At the r2SCAN with HSE06 band edges level, crystalline HfScN₂ on a-HfO₂, with 4.5 interfacial O atoms per nm² (remark: a learned potential made the glass; doubtful) shows a p-type SBH of 3.551 eV. According to r2SCAN with HSE06 band edges, crystalline W3MoN4 on amorphous HfO2 with 4.5 O/nm² between them (remark: a learned potential made the glass; doubtful) has a p-type SBH of 3.276 eV.